Computed values

amorphous InGaZnO4 cooled from the melt at 3 K/ps, O atom (bonded to 2 In and 1 Ga; 2.02 Å from the defect) at interstitial H (charge +1; as a hydroxyl; nearest metals Zn at 2.6 Å, Ga at 2.6 Å, Zn at 2.7 Å, In at 2.8 Å and In at 3.2 Å)
functional: HSE06 on r²SCAN geometries
remark: such values missed their lab check; a learned potential made the glass; includes a lasting rearrangement of the glass
¹⁷O quadrupole coupling constant (C_Q): 4.66 MHz

amorphous oxide of Ga and Zn in the atomic ratio 1:1, O atom (bonded to 3 Ga; 3.05 Å from the defect) at an O vacancy holding one H (charge -1; as H on metal; the missing O was bonded to 2 Ga and 1 Zn; nearest metals Ga at 1.9 Å, Zn at 1.9 Å, Ga at 2.4 Å, Zn at 3.2 Å and Ga at 3.3 Å)
functional: LAK on r²SCAN geometries
remark: such values missed their lab check; a learned potential made the glass; metals trap two of the electrons, and in HSE06 such forms are almost never as stable as charge +1
¹⁷O quadrupole coupling constant (C_Q): 5.77 MHz

amorphous Ga2O3, O atom (bonded to 3 Ga; 3.30 Å from the defect) at an O vacancy holding two H (charge 0; as two H on metals; the missing O was bonded to 3 Ga; nearest metals Ga at 1.6 Å, Ga at 1.8 Å, Ga at 2.7 Å, Ga at 2.8 Å and Ga at 3.4 Å)
functional: LAK on r²SCAN geometries
remark: such values missed their lab check; a learned potential made the glass
¹⁷O quadrupole coupling constant (C_Q): 5.62 MHz

amorphous oxide of In and Zn in the atomic ratio 2:1, O atom (bonded to 2 In and 1 Zn at 1.91 to 2.15 Å), defect-free quenched configuration #2
functional: r²SCAN with semicore states
remark: such values missed their lab check; a learned potential made the glass
¹⁷O quadrupole coupling constant (C_Q): 4.63 MHz